Simulation summary

- SrNi2ZnF8 [Cmmm], H substituting for F (next to 2 Ni and 1 Zn), 1 in 32: DFT-HSE06 lattice parameter a 6.819 Å, b 7.138 Å, c 6.530 Å, average bond length at the dopant site (3 nearest neighbors) 1.845 Å, per-atom volume change ΔV/V_0 0.090 %